clean (0001) surface of ruthenium, reaction EtOH → OEt* + H* (by O-H scission; EtOH = ethanol), 10 Pa gas pressure, 1.01 nm² cell
functional: transition-state theory on r²SCAN+rVV10
remark: this method missed its lab check on sticking probabilities; assumes that the H is carried off; with estimated vibrations
log10 of the net rate per site in s⁻¹, ignoring competing reactions (150 °C): 4.5
log10 of the net rate per site in s⁻¹, ignoring competing reactions (250 °C): 4.2
log10 of the net rate per site in s⁻¹, ignoring competing reactions (350 °C): 3.8
log10 of the net rate per site in s⁻¹, ignoring competing reactions (450 °C): 3.5

non-crystalline SiO2 with 4.1 surface OH groups per square nanometer, reaction O-[C3H9Si]* + MoO2Br2 → O-MoO2Br* + [C3H9Si]Br at a full inhibitor layer of (dimethylamino)trimethylsilane (bound by SiMe3(NMe2) + H* → SiC3H9* + C2H7N; 2.8 per nm²), less one molecule per cell,, 10 Pa gas pressure, 1.45 nm² cell
functional: transition-state theory on optB88-vdW//r²SCAN+rVV10
remark: not checked against measurements; one patch of a glass that a learned potential made; the slab has a lower form; with estimated vibrations
log10 of the net rate per site in s⁻¹, ignoring competing reactions (250 °C): -10.5
log10 of the net rate per site in s⁻¹, ignoring competing reactions (400 °C): -8.3
log10 of the net rate per site in s⁻¹, ignoring competing reactions (550 °C): -6.8

non-crystalline HfO2 with 6.7 surface OH groups per square nanometer, reaction imidazole → N2C3H3* + H* (by N-H scission), 10 Pa gas pressure, 1.19 nm² cell
functional: transition-state theory on r²SCAN+rVV10
remark: this method missed its lab check on sticking probabilities; one patch of a glass that a learned potential made; the product can fall back, so it assumes a further step that takes 1 s; with estimated vibrations
log10 of the net rate per site in s⁻¹, ignoring competing reactions (150 °C): -6.0
log10 of the net rate per site in s⁻¹, ignoring competing reactions (250 °C): -5.1
log10 of the net rate per site in s⁻¹, ignoring competing reactions (350 °C): -6.1
log10 of the net rate per site in s⁻¹, ignoring competing reactions (450 °C): -7.2

clean (111) surface of copper, reaction AlMe3 → C3H8Al* + H* (by C-H scission; AlMe3 = trimethylaluminium) at a full inhibitor layer of butanethiol (bound by BuSH → C4H9S* + ½ H2; 6.1 per nm²), 10 Pa gas pressure, 1.48 nm² cell
functional: transition-state theory on optB88-vdW//r²SCAN+rVV10
remark: not checked against measurements; a structure isn't fully relaxed; from a constrained structure, not a true saddle; includes a rearrangement of the surface; the final products' energy is unknown; the inhibitors move aside, over an unknown barrier; with estimated vibrations
log10 of the net rate per site in s⁻¹, ignoring competing reactions (150 °C): -33.1
log10 of the net rate per site in s⁻¹, ignoring competing reactions (250 °C): -26.8
log10 of the net rate per site in s⁻¹, ignoring competing reactions (350 °C): -22.6

non-crystalline Al2O3 with 7.2 surface OH groups per square nanometer, reaction Mo(CO)6 → Mo(CO)5* + CO at a full inhibitor layer of CF3COOH (bound by CF3COOH + OH* → C2O2F3* + H2O; 3.6 per nm²), less one molecule per cell,, 10 Pa gas pressure, 1.11 nm² cell
functional: transition-state theory on rev-vdW-DF2//r²SCAN+rVV10
remark: not checked against measurements; one patch of a glass that a learned potential made; the slab has a lower form; with estimated vibrations
log10 of the net rate per site in s⁻¹, ignoring competing reactions (150 °C): -10.7
log10 of the net rate per site in s⁻¹, ignoring competing reactions (250 °C): -8.6
log10 of the net rate per site in s⁻¹, ignoring competing reactions (350 °C): -7.2

(110) face of tungsten with a half monolayer of atomic oxygen adsorbed in threefold hollow positions (2×1 periodicity), reaction Hf(NEtMe)4 → C12H31HfN4* + H* (by C-H scission, on the surface's metal atoms; Hf(NEtMe)4 = tetrakis(ethylmethylamido)hafnium), 10 Pa gas pressure, 1.13 nm² cell
functional: transition-state theory on r²SCAN+rVV10
remark: this method missed its lab check on sticking probabilities; assumes that the H is carried off; crowded by its periodic images; with estimated vibrations
log10 of the net rate per site in s⁻¹, ignoring competing reactions (150 °C): 4.1
log10 of the net rate per site in s⁻¹, ignoring competing reactions (250 °C): 4.1
log10 of the net rate per site in s⁻¹, ignoring competing reactions (350 °C): 4.0
log10 of the net rate per site in s⁻¹, ignoring competing reactions (450 °C): 4.0

clean (110) surface of molybdenum, reaction MoO2Cl2 → MoO2Cl* + Cl* at a full inhibitor layer of hexafluoroacetylacetone (enol) (bound by Hhfac → C5HO2F6* + ½ H2; 2.6 per nm²), less one molecule per cell,, 10 Pa gas pressure, 1.54 nm² cell
functional: transition-state theory on optB88-vdW//r²SCAN+rVV10
remark: not checked against measurements; the product can fall back, so it assumes a further step that takes 1 s; with estimated vibrations
log10 of the net rate per site in s⁻¹, ignoring competing reactions (250 °C): 0.5
log10 of the net rate per site in s⁻¹, ignoring competing reactions (400 °C): 0.4
log10 of the net rate per site in s⁻¹, ignoring competing reactions (550 °C): 0.3

a-Si3N4 with 4.3 NH2/nm² and 4.3 NH/nm², reaction N-H* + HfCp2Cl2 → N-Hf(C5H5)2Cl* + HCl (HfCp2Cl2 = dichlorobis(cyclopentadienyl)hafnium) at a full inhibitor layer of acetylacetone (enol) (bound by Hacac + NH2* → C5H7O2* + NH3; 3.4 per nm²), 10 Pa gas pressure, 1.16 nm² cell
functional: transition-state theory on r²SCAN+rVV10
remark: not checked against measurements; from a constrained structure, not a true saddle; its edge-sharing tetrahedra may be unusually reactive; one patch of a glass that a learned potential made; the final products' energy is unknown; the slab has a lower form; with estimated vibrations
log10 of the net rate per site in s⁻¹, ignoring competing reactions (150 °C): -101.0
log10 of the net rate per site in s⁻¹, ignoring competing reactions (250 °C): -82.2
log10 of the net rate per site in s⁻¹, ignoring competing reactions (350 °C): -69.4

Cu native-oxide surrogate, Cu2O(100) with 5.6 bridging OH per square nanometer, reaction C4H10O3P* + H2 → BuPO3H2 + H* at a full inhibitor layer of butylphosphonic acid (bound by BuPO3H2 + OH* → PC4H10O3* + H2O; 5.6 per nm²), 10 Pa gas pressure, 1.43 nm² cell
functional: transition-state theory on HSE06-D3(BJ)//r²SCAN+rVV10
remark: r2SCAN+rVV10 missed its lab check on layers' densities and losses; a higher saddle may lie on the way; a lower path may exist
log10 of the net rate per site in s⁻¹, ignoring competing reactions (150 °C): -16.3
log10 of the net rate per site in s⁻¹, ignoring competing reactions (250 °C): -12.6
log10 of the net rate per site in s⁻¹, ignoring competing reactions (350 °C): -10.1
log10 of the net rate per site in s⁻¹, ignoring competing reactions (450 °C): -8.3

clean (100)-oriented TiN surface, reaction HCOOH → O2CH* + H* (by O-H scission, with the H going to the surface's N), 10 Pa gas pressure, 1.16 nm² cell
functional: transition-state theory on optB88-vdW//r²SCAN+rVV10
remark: r2SCAN+rVV10 missed its lab check on sticking probabilities; the product can fall back, so it assumes a further step that takes 1 s
log10 of the net rate per site in s⁻¹, ignoring competing reactions (150 °C): 4.6
log10 of the net rate per site in s⁻¹, ignoring competing reactions (250 °C): 2.7
log10 of the net rate per site in s⁻¹, ignoring competing reactions (350 °C): 0.1
log10 of the net rate per site in s⁻¹, ignoring competing reactions (450 °C): -1.7

Si(100)-(2×1) with H-Si-Si-H surface dimers (one H per dimer atom), reaction RuCpEt(CO)2 → Ru(C5H5)Et(CO)* + CO (RuCpEt(CO)2 = dicarbonyl(cyclopentadienyl)(ethyl)ruthenium), 10 Pa gas pressure, 1.18 nm² cell
functional: transition-state theory on ωB97M-V//r²SCAN+rVV10
remark: r2SCAN+rVV10 missed its lab check on sticking probabilities; a lower path may exist; with estimated vibrations
log10 of the net rate per site in s⁻¹, ignoring competing reactions (150 °C): -23.4
log10 of the net rate per site in s⁻¹, ignoring competing reactions (250 °C): -19.0
log10 of the net rate per site in s⁻¹, ignoring competing reactions (350 °C): -16.0
log10 of the net rate per site in s⁻¹, ignoring competing reactions (450 °C): -13.8

clean (111) surface of platinum, reaction Mo(NMe2)4 → C8H23MoN4* + H* (by C-H scission; Mo(NMe2)4 = tetrakis(dimethylamido)molybdenum), 10 Pa gas pressure, 1.07 nm² cell
functional: transition-state theory on optB88-vdW//r²SCAN+rVV10
remark: r2SCAN+rVV10 missed its lab check on sticking probabilities; assumes that the H is carried off; its electronic state is in doubt; with estimated vibrations
log10 of the net rate per site in s⁻¹, ignoring competing reactions (150 °C): 4.2
log10 of the net rate per site in s⁻¹, ignoring competing reactions (250 °C): 4.1
log10 of the net rate per site in s⁻¹, ignoring competing reactions (350 °C): 4.1
log10 of the net rate per site in s⁻¹, ignoring competing reactions (450 °C): 4.1